A vanadium interstitial in scheelite-type yttrium orthovanadate (I41/a) was studied in r2SCAN with HSE06 band edges, where its unpaired electrons (charge -1) equals 4.

A vacant P site (VP) in orthorhombic AlLiK2P2 (Ibam) was studied in r2SCAN with HSE06 band edges, where its unpaired electrons (charge +2) equals 1, its unpaired electrons (charge +1) equals 0.00, its unpaired electrons (charge 0) equals 1 and its unpaired electrons (charge -1) equals 2.

Within r2SCAN with HSE06 band edges, a Mg antisite on the Ni site (MgNi) in rhombohedral NiMgLa2O6 (R-3) (remark: further charges may be stable) is found to have a unpaired electrons (charge 0) of 0.00, a unpaired electrons (charge -1) of 1 and a unpaired electrons (charge -2) of 0.00.

A Sn dopant on a Bi site (SnBi) in orthorhombic Bi2La4S9 (Pnma) (4c position, (x, y, z) = (0.43, 0.25, 0.44)) was studied in r2SCAN+rVV10 with HSE06 band edges, where its unpaired electrons (charge +1) equals 0.00, its unpaired electrons (charge 0) equals 1 and its unpaired electrons (charge -1) equals 0.00.

Within r2SCAN+rVV10 with HSE06 band edges, a Cr dopant on an Al site (CrAl) in monoclinic Al2Sr3As4 (C2/c) (remark: further charges may be stable) is found to have a unpaired electrons (charge +1) of 2, a unpaired electrons (charge 0) of 3, a unpaired electrons (charge -1) of 4 and a unpaired electrons (charge -2) of 5.

Nb on W's site in Cu6SnWSe8 (F-43m) was studied in r2SCAN with HSE06 band edges, where its unpaired electrons (charge 0) equals 1 and its unpaired electrons (charge -1) equals 0.00.

A K antisite on the Sc site (KSc) in rhombohedral ScKO2 (R-3m) was studied in r2SCAN with HSE06 band edges (remark: further charges may be stable), where its unpaired electrons (charge -1) equals 1 and its unpaired electrons (charge -2) equals 0.00.

A Co interstitial (Co_{i}) in calcium-ferrite-type Co2CaO4 was studied in r2SCAN with HSE06 band edges, where its unpaired electrons (charge +2) equals 3, its unpaired electrons (charge +1) equals 4, its unpaired electrons (charge 0) equals 5 and its unpaired electrons (charge -1) equals 4.

A Ti dopant on a Ta site (TiTa) in weberite-type TaY3O7 (C2221) was studied in r2SCAN with HSE06 band edges (remark: further charges may be stable), where its unpaired electrons (charge +1) equals 0.00, its unpaired electrons (charge 0) equals 1, its unpaired electrons (charge -1) equals 0.00 and its unpaired electrons (charge -2) equals 1.

N on Zn's site in orthorhombic ZnGeN2 (Pna21) was studied in r2SCAN with HSE06 band edges, where its unpaired electrons (charge +3) equals 0.00, its unpaired electrons (charge +2) equals 1, its unpaired electrons (charge +1) equals 0.00, its unpaired electrons (charge 0) equals 1, its unpaired electrons (charge -1) equals 0.00 and its unpaired electrons (charge -2) equals 1.

Within r2SCAN with HSE06 band edges, interstitial O in Mg3TeO6 (R-3) is found to have a unpaired electrons (charge +2) of 0.00, a unpaired electrons (charge +1) of 1, a unpaired electrons (charge 0) of 0.00 and a unpaired electrons (charge -2) of 0.00.

Within r2SCAN+rVV10 with HSE06 band edges, S on Cl's site in α-BeCl2 (Ibam) is found to have a unpaired electrons (charge +1) of 0.00, a unpaired electrons (charge 0) of 1 and a unpaired electrons (charge -1) of 0.00.